Crystal, Symmetry, Case, Theory, Remark, γ_surf [J m⁻²]
WMn2Si, "Fm-3m, #225", "(110)-oriented surface, slab thickness = 6.1 Å", GGA-PBEsol, -, 3.0
HfNb2Si2, "P4/mbm, #127", "(100)-oriented surface, slab thickness = 6.8 Å", GGA-PBEsol, -, 2.9
La4AuBr5, "C2/m, #12", "(010)-oriented surface, slab thickness = 4.1 Å", HSE, doubtful: it includes the strain energy of another functional's geometry, 0.5
Cd3Zn3S4Se2, "C2, #5", "(100)-oriented surface, slab thickness = 12.1 Å", Stillinger-Weber (force field), -, 0.9
La2PtPd2, "Immm, #71", "(001)-oriented surface, slab thickness = 12.1 Å", LDA, doubtful: it includes the strain energy of another functional's geometry, 1.6
Ti2Nb3N5, "I4/mmm, #139", "(110)-oriented surface, slab thickness = 6.5 Å", GGA-PBEsol, -, 1.5
ScTi3, "Pmmn, #59", "(001)-oriented surface, slab thickness = 20.9 Å", HSE, doubtful: it includes the strain energy of another functional's geometry, 1.8
rock-salt indium monoselenide, "Fm-3m, #225", "(001)-oriented surface, slab thickness = 17.4 Å", r²SCAN, -, 0.2
CuSbTe, "Pnma, #62", "(010)-oriented surface, slab thickness = 8.6 Å", r²SCAN, -, 0.4
Ti4NiBi2, "I4/mcm, #140", "(101)-oriented surface, slab thickness = 10.8 Å", GGA-PBEsol, -, 1.6
Ta3WRu2, "P4/mmm, #123", "(101)-oriented surface, slab thickness = 6.0 Å", GAM, doubtful: it includes the strain energy of another functional's geometry, 3.9
BaYPt2P2, "P-3m1, #164", "(11-20)-oriented surface, slab thickness = 8.2 Å", HSE, doubtful: it includes the strain energy of another functional's geometry, 1.1
lanthanum lutetium oxide (LaLuO3), "P3m1, #156", "(11-20)-oriented surface, slab thickness = 7.5 Å", GGA-PBEsol, -, 1.1
LaAu2In2, "I4/mmm, #139", "(100)-oriented surface, slab thickness = 8.7 Å", r²SCAN, -, 0.9
Pt7Pd2, "P-31m, #162", "(0001)-oriented surface, slab thickness = 13.5 Å", r²SCAN, -, 1.6
RuRh2Pt6, "C2/m, #12", "(100)-oriented surface, slab thickness = 8.2 Å", r²SCAN, -, 2.3